Compound; Case; Method; Remark; Result
polar orthorhombic (Pca21) Hf0.5Zr0.5O2 with Lu on 12.5% of the cation sites and Nb on 12.5% of the cation sites; stress-free, one quasi-random Hf12Zr12Lu4Nb4O64 cell; r2SCAN+rVV10; -; "mean static permittivity (at fixed strain) 24.5; static permittivity along the long axis a (at fixed strain) 21.5; static permittivity along b (at fixed strain) 26.7; static permittivity along the polar axis c (at fixed strain) 25.5"
Eu-doped polar orthorhombic Hf₀.₅Zr₀.₅O₂ (Pca2₁) with Eu on 6.25% of cation sites and charge-compensating vacancies on 1.56% of O sites; stress-free, one quasi-random Hf15Zr15Eu2O63 cell; r2SCAN+rVV10; -; "mean static permittivity (at fixed strain) 23.2; static permittivity along the long axis a (at fixed strain) 20.1; static permittivity along b (at fixed strain) 24.3; static permittivity along the polar axis c (at fixed strain) 25.1"
HfO₂:Ba,Mo (6.25 and 6.25 cat%, respectively) in the monoclinic P21/c phase; stress-free, one quasi-random Hf28Ba2Mo2O64 cell; DFT (PBEsol); -; "mean static permittivity (at fixed strain) 24.0; lowest principal static permittivity (at fixed strain) 19.2; middle principal static permittivity (at fixed strain) 24.6; highest principal static permittivity (at fixed strain) 28.2"
superlattice built from repeated rutile TiO₂/ZrO₂ (100) bilayers; 2 and 1 cation planes in turn, stress-free, space group Pnn2, the ideal rutile cell's axes, single domain at 0 K and fixed strain; DFT-LDA; "the same calculation in r2SCAN+rVV10 missed its lab check; the rutile cell can't hold a distortion that may lower it; the cell is polar, so this may be a frozen ferroelectric's response; undoped rutile TiO2 comes out much too soft"; "mean static permittivity 66.4; static permittivity normal to the layers 58.8; static permittivity along a 58.8; static permittivity along b 66.0; static permittivity along c 74.6"
gadolinium and gallium co-doped monoclinic ZrO₂ (P21/c) on 6.25% and 6.25% of cation sites respectively, with 3.12% of O sites vacant for charge compensation; stress-free, one quasi-random Zr28Gd2Ga2O62 cell; DFT-LDA; -; "mean static permittivity (at fixed strain) 19.9; lowest principal static permittivity (at fixed strain) 17.1; middle principal static permittivity (at fixed strain) 20.9; highest principal static permittivity (at fixed strain) 21.8"
P42/nmc-phase ZrO₂ whose cation sites are 12.5% La and whose O sites are 3.12% vacant, the vacancies compensating the dopant; clamped to the polar phase's (001) plane at -2% biaxial strain, in its own lowest orientation, one quasi-random Zr28La4O62 cell; DFT (PBEsol); "the same calculation in r2SCAN+rVV10 missed its lab check; the tetragonal cell is distorted, and is tetragonal only on average"; "mean static permittivity (at fixed strain) 37.7; static permittivity normal to the film (at fixed strain, with its fourfold axis along the film's normal) 25.6; lowest principal static permittivity (at fixed strain) 24.9; middle principal static permittivity (at fixed strain) 36.4; highest principal static permittivity (at fixed strain) 51.7"
monoclinic (P21/c) Hf0.5Zr0.5O2 with Sr on 3.12% of the cation sites and compensating vacancies on 1.56% of the O sites; stress-free, one quasi-random Zr16Hf15SrO63 cell; DFT-LDA; -; "mean static permittivity (at fixed strain) 18.5; lowest principal static permittivity (at fixed strain) 15.3; middle principal static permittivity (at fixed strain) 19.4; highest principal static permittivity (at fixed strain) 20.8"
tetragonal (P42/nmc) Hf0.5Zr0.5O2 with S on 3.12% of the anion sites; stress-free, one quasi-random Hf16Zr16O62S2 cell; HSE06 hybrid DFT; "the same calculation in r2SCAN+rVV10 missed its lab check; the tetragonal cell is distorted, and is tetragonal only on average; the cell is held, and may deform if free; functionals disagree widely"; "mean static permittivity (at fixed strain) 29.8; lowest principal static permittivity (at fixed strain) 19.3; middle principal static permittivity (at fixed strain) 33.8; highest principal static permittivity (at fixed strain) 36.3"
Sr-doped polar orthorhombic ZrO₂ (Pca2₁) with Sr on 9.38% of cation sites and charge-compensating vacancies on 4.69% of O sites; stress-free, one quasi-random Zr29Sr3O61 cell; r2SCAN meta-GGA; -; "mean static permittivity (at fixed strain) 28.0; static permittivity along the long axis a (at fixed strain) 23.3; static permittivity along b (at fixed strain) 27.7; static permittivity along the polar axis c (at fixed strain) 33.0"
polar orthorhombic (Pca21) ZrO₂ with Ce on 6.25% of the cation sites; (001) film at +1% biaxial strain, one quasi-random Zr30Ce2O64 cell; r2SCAN meta-GGA; not checked against measurements; "mean static permittivity (at fixed strain) 28.5; static permittivity normal to the film (at fixed strain) 30.7; mean optical permittivity 5.16; static permittivity along the long axis a (at fixed strain) 23.4; static permittivity along b (at fixed strain) 31.5; static permittivity along the polar axis c (at fixed strain) 30.7"
Ga-doped polar orthorhombic ZrO₂ (Pca2₁) with Ga on 6.25% of cation sites and charge-compensating vacancies on 1.56% of O sites; (001) film at 0% biaxial strain, one quasi-random Zr30Ga2O63 cell; DFT (PBEsol); not checked against measurements; "mean static permittivity (at fixed strain) 29.2; static permittivity normal to the film (at fixed strain) 35.9; mean optical permittivity 5.44; static permittivity along the long axis a (at fixed strain) 22.5; static permittivity along b (at fixed strain) 29.3; static permittivity along the polar axis c (at fixed strain) 35.9"
monoclinic (P21/c) ZrO2 with Ta on 12.5% of the cation sites and N on 6.25% of the anion sites; stress-free, one quasi-random Zr28Ta4O60N4 cell; HSE06 hybrid DFT; -; "mean static permittivity (at fixed strain) 20.5; lowest principal static permittivity (at fixed strain) 16.9; middle principal static permittivity (at fixed strain) 21.9; highest principal static permittivity (at fixed strain) 22.7"
Hf₀.₅Zr₀.₅O₂ with the monoclinic P21/c structure, Ca acceptors on 6.25% of the cation sublattice, O-site vacancies (3.12%) providing charge compensation; clamped to the polar phase's (001) plane at +2% biaxial strain, in its own lowest orientation, one quasi-random Hf15Zr15Ca2O62 cell; DFT (PBEsol); not checked against measurements; "mean static permittivity (at fixed strain) 18.8; static permittivity normal to the film (at fixed strain, with its long axis in the film's plane and its twofold axis in the film's plane) 21.0; mean optical permittivity 4.96; lowest principal static permittivity (at fixed strain) 16.1; middle principal static permittivity (at fixed strain) 19.3; highest principal static permittivity (at fixed strain) 21.1"
HfO₂, tetragonal, S.G. P42/nmc, cation sites 3.12% Gd and 3.12% Ta; stress-free, one quasi-random Hf30GdTaO64 cell; r2SCAN+rVV10; "this method missed its lab check; the cell is held, and may deform if free; linear only in small fields; the atoms moved further after the cell was relaxed, which leaves some stress"; "mean static permittivity (at fixed strain) 58.5; lowest principal static permittivity (at fixed strain) 18.3; middle principal static permittivity (at fixed strain) 75.6; highest principal static permittivity (at fixed strain) 81.7"
perovskite-type BaTiO₃ co-doped on the Ti sublattice with 1 Ga and 1 Nb per 8 formula units; lowest arrangement found, stress-free, space group Cm, pseudocubic axes a ≤ b ≤ c, single domain at 0 K and fixed strain; DFT-LDA; "the same calculation in r2SCAN+rVV10 missed its lab check; the cell is polar, so this may be a frozen ferroelectric's response"; "mean static permittivity 88.5; static permittivity along a 101; static permittivity along b 101; static permittivity along c 62.5"
anatase polymorph of TiO₂; (101) film at +3% biaxial strain, space group C2/m, the ideal anatase cell's axes, single domain at 0 K and fixed strain; DFT-LDA; the same calculation in r2SCAN+rVV10 missed its lab check; "mean static permittivity 62.9; static permittivity normal to the film 39.9; static permittivity along a 44.1; static permittivity along b 117; static permittivity along c 28.1"
P42/nmc-phase Hf₀.₅Zr₀.₅O₂ with 3.12% La and 3.12% Al cation substitution, compensated by vacancies on 1.56% of the O sites; stress-free, one quasi-random Hf15Zr15LaAlO63 cell; r2SCAN meta-GGA; "the same calculation in r2SCAN+rVV10 missed its lab check; the tetragonal cell is distorted, and is tetragonal only on average; the cell is held, and may deform if free"; "mean static permittivity (at fixed strain) 33.9; lowest principal static permittivity (at fixed strain) 26.8; middle principal static permittivity (at fixed strain) 30.5; highest principal static permittivity (at fixed strain) 44.6"
tetragonal P42/nmc Hf₀.₅Zr₀.₅O₂; clamped to the polar phase's (001) plane at +1% biaxial strain, in its own lowest orientation, one quasi-random Hf16Zr16O64 cell; r2SCAN+rVV10; "this method missed its lab check; functionals disagree widely"; "mean static permittivity (at fixed strain) 91.9; static permittivity normal to the film (at fixed strain, with its fourfold axis in the film's plane) 123.5; lowest principal static permittivity (at fixed strain) 17.2; middle principal static permittivity (at fixed strain) 122.4; highest principal static permittivity (at fixed strain) 136.1"
polar orthorhombic (Pca21) Hf0.5Zr0.5O2 with Ce on 12.5% of the cation sites; (111) film at -2% biaxial strain, one quasi-random Hf14Zr14Ce4O64 cell; DFT-LDA; not checked against measurements; "mean static permittivity (at fixed strain) 25.4; static permittivity normal to the film (at fixed strain) 26.1; mean optical permittivity 5.67; static permittivity along the long axis a (at fixed strain) 21.4; static permittivity along b (at fixed strain) 26.2; static permittivity along the polar axis c (at fixed strain) 28.6"
Ti-site-substituted SrTiO₃ in the perovskite structure (3 Hf per 8 f.u.); one quasi-random cell, stress-free, space group P1, pseudocubic axes a ≤ b ≤ c, single domain at 0 K and fixed strain; r2SCAN+rVV10 with PBEsol's Born charges and ε∞; "this method missed its lab check; the cell is polar, so this may be a frozen ferroelectric's response; omits the quantum motion that keeps real SrTiO3 non-polar"; "mean static permittivity 68.8; static permittivity along a 75.4; static permittivity along b 77.4; static permittivity along c 53.5"
ZrO₂, tetragonal, S.G. P42/nmc, cation sites 12.5% Y and 12.5% Nb; stress-free, one quasi-random Zr24Y4Nb4O64 cell; DFT-LDA; the same calculation in r2SCAN+rVV10 missed its lab check; "mean static permittivity (at fixed strain) 36.0; lowest principal static permittivity (at fixed strain) 25.4; middle principal static permittivity (at fixed strain) 37.2; highest principal static permittivity (at fixed strain) 45.4"
ZrO₂ with the monoclinic P21/c structure, Tm acceptors on 12.5% of the cation sublattice, O-site vacancies (3.12%) providing charge compensation; stress-free, one quasi-random Zr28Tm4O62 cell; DFT (PBEsol); -; "mean static permittivity (at fixed strain) 19.4; lowest principal static permittivity (at fixed strain) 17.0; middle principal static permittivity (at fixed strain) 19.8; highest principal static permittivity (at fixed strain) 21.6"
anatase TiO₂/GeO₂ (100) superlattice; 1 and 1 cation planes in turn, stress-free, space group P21/m, the ideal anatase cell's axes, single domain at 0 K and fixed strain; DFT-LDA; the same calculation in r2SCAN+rVV10 missed its lab check; "mean static permittivity 18.0; static permittivity normal to the layers 18.4; static permittivity along a 18.4; static permittivity along b 23.0; static permittivity along c 12.7"
polar orthorhombic (Pca21) HfO2 with Gd on 6.25% of the cation sites and compensating vacancies on 1.56% of the O sites; (111) film at 0% biaxial strain, one quasi-random Hf30Gd2O63 cell; r2SCAN meta-GGA; not checked against measurements; "mean static permittivity (at fixed strain) 22.0; static permittivity normal to the film (at fixed strain) 21.8; mean optical permittivity 4.66; static permittivity along the long axis a (at fixed strain) 19.3; static permittivity along b (at fixed strain) 23.5; static permittivity along the polar axis c (at fixed strain) 23.1"
polar orthorhombic (Pca21) Hf0.5Zr0.5O2 with Al on 12.5% of the cation sites, Ce on 6.25% of the cation sites and compensating vacancies on 3.12% of the O sites; stress-free, one quasi-random Hf13Zr13Al4Ce2O62 cell; HSE06 hybrid DFT; the polar phase is strongly distorted; "mean static permittivity (at fixed strain) 28.3; static permittivity along the long axis a (at fixed strain) 21.3; static permittivity along b (at fixed strain) 27.6; static permittivity along the polar axis c (at fixed strain) 35.8"
polar orthorhombic (Pca21) HfO₂ with N on 3.12% of the anion sites and compensating vacancies on 1.56% of the O sites; stress-free, Hf32O61N2 cell; HSE06 hybrid DFT; -; "mean static permittivity (at fixed strain) 20.6; static permittivity along the long axis a (at fixed strain) 18.5; static permittivity along b (at fixed strain) 21.7; static permittivity along the polar axis c (at fixed strain) 21.6"
m-HfO₂ (space group P21/c) with uncompensated oxygen vacancies at 3.12% of oxygen sites; clamped to the polar phase's (001) plane at -2% biaxial strain, in its own lowest orientation, Hf32O62 cell; DFT-LDA; not checked against measurements; "mean static permittivity (at fixed strain) 17.2; static permittivity normal to the film (at fixed strain, with its long axis along the film's normal and its twofold axis in the film's plane) 14.5; mean optical permittivity 5.60; lowest principal static permittivity (at fixed strain) 14.3; middle principal static permittivity (at fixed strain) 18.1; highest principal static permittivity (at fixed strain) 19.2"
Sr-doped polar orthorhombic ZrO₂ (Pca2₁) with Sr on 3.12% of cation sites and charge-compensating vacancies on 1.56% of O sites; (111) film at -3% biaxial strain, one quasi-random Zr31SrO63 cell; DFT-LDA; not checked against measurements; "mean static permittivity (at fixed strain) 24.6; static permittivity normal to the film (at fixed strain) 26.1; mean optical permittivity 5.45; static permittivity along the long axis a (at fixed strain) 20.0; static permittivity along b (at fixed strain) 24.0; static permittivity along the polar axis c (at fixed strain) 29.7"
tetragonal P42/nmc HfO₂; clamped to the polar phase's (011) plane at +2% biaxial strain, in its own lowest orientation; DFT-LDA; "the same calculation in r2SCAN+rVV10 missed its lab check; the tetragonal cell is distorted, and is tetragonal only on average"; "mean static permittivity (at fixed strain) 28.6; static permittivity normal to the film (at fixed strain, with its fourfold axis in the film's plane) 33.9; lowest principal static permittivity (at fixed strain) 18.2; middle principal static permittivity (at fixed strain) 33.7; highest principal static permittivity (at fixed strain) 33.9"
Ba-doped polar orthorhombic Hf₀.₅Zr₀.₅O₂ (Pca2₁) with Ba on 9.38% of cation sites and charge-compensating vacancies on 4.69% of O sites; stress-free, one quasi-random Zr15Hf14Ba3O61 cell; DFT-LDA; a more distorted form of the stress-free polar phase is lower; "mean static permittivity (at fixed strain) 29.1; static permittivity along the long axis a (at fixed strain) 23.1; static permittivity along b (at fixed strain) 24.7; static permittivity along the polar axis c (at fixed strain) 39.3"
Ce-doped Pca21 HfO₂, 12.5% of cation sites, with (010)-layered dopants occupying adjacent cation planes in sequence; stress-free, Hf28Ce4O64 cell; r2SCAN meta-GGA; -; "mean static permittivity (at fixed strain) 24.8; static permittivity along the long axis a (at fixed strain) 21.3; static permittivity along b (at fixed strain) 26.2; static permittivity along the polar axis c (at fixed strain) 27.0"
HfO₂ with the monoclinic P21/c structure, In acceptors on 12.5% of the cation sublattice, O-site vacancies (3.12%) providing charge compensation; stress-free, one quasi-random Hf28In4O62 cell; HSE06 hybrid DFT; -; "mean static permittivity (at fixed strain) 16.4; lowest principal static permittivity (at fixed strain) 14.2; middle principal static permittivity (at fixed strain) 16.7; highest principal static permittivity (at fixed strain) 18.3"